Calculated properties

PBEsol on r²SCAN+rVV10 geometries run on Al-substituted anatase TiO₂ with 2 Al on the Ti sublattice and 1 vacancy on the O sublattice per 8 f.u., lowest arrangement found, (101) film at +2% biaxial strain, space group P-1, the ideal anatase cell's axes (remark: this method missed its lab check; for one orientation of the dopants) finished: a-axis high-frequency permittivity ε∞ = 5.62, electronic dielectric constant ε∞ along b = 5.50, high-frequency dielectric constant along c = 5.52
PBEsol ΔSCF on r²SCAN+rVV10 geometries run on hydroxylated wurtzite ZnO(0001), with 5.6 bridging OH per nm², surface O atom (bonded to H and Zn, and to Al of the adsorbate; 0.7 Å above the adsorbate-free surface's top heavy atom) beside the adsorbed product of the step O-H* + AlCl3 → O-AlCl2* + HCl, coverage 0.92 per nm² (remark: its lab check passed, but had no case like this; the slab has an unscreened polarization field; the slab's own field lowers the top's lines by roughly 0.2 eV against the substrate's; the product may have lower forms) finished: BE(O 1s) relative to E_vac of the surface prior to adsorption (single-line experimental calibration) = 535.71 eV, O 1s relative binding energy (substrate line set to zero) = 2.18 eV
DD-PBE0 on HSE06 geometries run on bixbyite In₂O₃, (v(In)–Ga(In)) defect complex, charge 0, spin 1/2, on the In site with 6 O at a mean 2.19 Å and the In site with 6 O at a mean 2.19 Å, about C1 symmetry, nucleus: In with 6 O at 2.09 to 2.49 Å, 2.49 Å from the atom with the most spin finished: e²Qq/h of ¹¹⁵In = 276 MHz, net unpaired spin inside the atomic Voronoi polyhedron = -0.001 electrons
r²SCAN run on wurtzite-type AlN with zinc substituted on 16.7% and titanium on 16.7% of the cation sites, (0001) film, εxx = εyy = -3%, single SQS cell (Al₃₂Zn₈Ti₈N₄₈) (remark: not checked against measurements) finished: open-circuit longitudinal sound velocity along the c axis = 9.83 km s⁻¹
r²SCAN run on HfO₂ (Pca2₁), In(Hf), lowest-energy configuration for each charge state (remark: not checked against measurements) finished: P_min (q = -1, EF at VBM), lowest principal value of the elastic dipole tensor Pij (P > 0 for expansion) = 3.1 eV, intermediate principal double-force moment of the defect (elastic dipole, positive = expansive), charge -1, Fermi level at the top of the valence band = 6.6 eV, largest principal value of the elastic dipole tensor in charge state -1 with the Fermi level at the VBM (positive for lattice expansion) = 6.6 eV
r²SCAN+rVV10 run on CH on Te's site in free-standing monolayer 2H-MoTe2 (remark: a carrier spreads over the cell; not checked against measurements) finished: formation energy when neutral (from graphite, H2 gas and solid Te) = 1.89 eV
ωB97M-V//ωB97X-D3(BJ) run on gaseous CrO2H2, name: dihydridodioxochromium finished: contribution of chromium 3d atomic orbitals to the molecular orbital holding the excess electron in the relaxed anion = 78 %, contribution of oxygen 2p atomic orbitals to the molecular orbital holding the excess electron in the relaxed anion = 16 %, excess-electron orbital weight outside the occupied free-atom shells (relaxed anion) = 4 %, √⟨r²⟩ of the excess-electron orbital at the anion's equilibrium structure = 1.1 angstrom
LDA on r²SCAN+rVV10 geometries run on free-standing (0001) film of 4 cation layers cut from hexagonal (P-3m1) La2O3, Miller indices referred to a 3.9 × 3.9 × 6.1 Å cell, 2×2 surface cell, 7 H₂O adsorbed per 53 Å² cell on each surface (remark: the same calculation in r2SCAN+rVV10 missed its lab check; the film left that phase as it relaxed, and what it became depends on the search; the phase may yet survive in DFT) finished: adsorption energy per H₂O relative to the bare film (negative if favorable) = -1.445 eV
r²SCAN+rVV10 run on wurtzite Zn₀.₆₇Mg₀.₃₃O with 4.17% Sr on the cation sublattice, stress-free, Zn₃₀Mg₁₆Sr₂O₄₈ SQS supercell, one configuration, monodomain (remark: not checked against measurements) finished: stiffness tensor element c11 = 196 GPa, stiffness tensor element c12 = 119 GPa, stiffness tensor element c13 = 106 GPa, stiffness tensor element c33 = 179 GPa, stiffness tensor element c44 = 40 GPa
one-shot HSE06 on r²SCAN+rVV10 orbitals and geometries run on free-standing (110) slab of monoclinic (P21/c) Hf₀.₅Zr₀.₅O₂ with 10 cation layers, plane-by-plane Hf/Zr ordering, uncovered surfaces (remark: not checked against measurements; the k-mesh can miss a band edge) finished: electron affinity (E_vac − bulk EC), higher-E_vac face = 1.41 eV, electron affinity measured from the bulk EC to the lower of the two surface vacuum levels = 1.34 eV
PBE0-D3(BJ) on r²SCAN+rVV10 geometries run on hydrogenated amorphous silicon carbonitride (SiCN:H) with 21% H (modelled as Si46N32C26H28), one N2 molecule (remark: not checked against measurements; the glass is a bond-switching model; for the intact gas, which may also react with the glass; may be too low, as a cell with no path isn't counted; in some cells the gas only turns or shifts at the saddle, or the gas is partly an ion, which semilocal DFT favours, or counted from a lower form of the glass, or the top is approximate, as no saddle converged) finished: median diffusion barrier over 4 cells (highest point on the lowest-barrier path through the glass, relative to the lowest-energy site) = 1.96 eV
PBE0-D3(BJ)//ωB97X-D3(BJ) run on gaseous Ni(CO)2(PH3), name: dicarbonyl(phosphine)nickel (remark: not checked against measurements; the double hybrid and the other functionals disagree) finished: vertical IE = 7.62 eV, ionization energy (adiabatic) = 7.08 eV, vertical electron affinity EA_v = 0.44 eV